{"formula": "(101)-oriented PdPb₂ surface", "sg": "I4/mcm", "case": "11.1 Å thick film", "xc": "LDA", "density of states within about 0.2 eV of the Fermi level [states/eV per atom]": 0.465}